Calculated properties

NiPdO₃ (R-3) was studied in r²SCAN+U, where its largest site-resolved magnetic moment equals 1.65 μB, its net magnetization equals 0.00 T and its E(lowest non-FM order) − E(FM) equals -5 meV per magnetic atom.

Within r²SCAN+rVV10, CuAsF₅ (C2/c) is found to have a largest site-resolved magnetic moment of 0.74 μB, a net magnetization of 0.00 T and an E(lowest non-FM order) − E(FM) of -32 meV per magnetic atom.